Calculated properties

Compound & System & Method & Remark & Al 2p3/2 final-state shift vs. the substrate line [eV] \\
\hline
F/AlN(0001) at θ = 0.75 F per surface Al & surface Al atom (bonded to 3 N, and to N of the adsorbate; 1.6 Å below the adsorbate-free surface's top heavy atom) beside intact adsorbed SiMe3(NMe2), coverage = 1.00/nm2 & r2SCAN ΔSCF on r2SCAN+rVV10 geometries & its lab check passed, but had no case like this; the slab has an unscreened polarization field; a bond of the surface opens & 0.04 \\